Computed values

With r2SCAN ΔSCF on r2SCAN+rVV10 geometries, we obtain for a surface Hf atom (bonded to 6 O and H; 1.6 Å below the adsorbate-free surface's top heavy atom) beside intact adsorbed SiHMe3 on hydroxyl-covered monoclinic HfO$_2$($\bar{1}$11) with OH densities of 2.3 nm⁻² (terminal) and 2.3 nm⁻² (bridging) (adsorption density 0.76 nm⁻²) (remark: its lab check passed, but had no case like this; less sure for a transition metal in a compound) a Hf 4f7/2 relative binding energy (substrate line set to zero) of 0.19 eV, a Hf 4f7/2 initial-state shift vs. the substrate line of 0.14 eV and a final-state contribution to the Hf 4f7/2 core-level shift relative to the substrate peak of 0.05 eV.